First-principles data

| Formula | Symmetry | Theory | Volume [A^3/atom] |
|---|---|---|---|
| MgCd2ZnTe4 | R3m | SevenNet-l3i5+D3(BJ) (machine-learned potential) | 32.6 |
| Cu8Ag | I4/mmm | GFN1-xTB (tight binding) | 14.5 |
| Ti6Zn2C | P4/mmm | DFT (r2SCAN) | 15.1 |
| CdInSbSe | R3m | r2SCAN+D3(BJ)-ATM | 31.8 |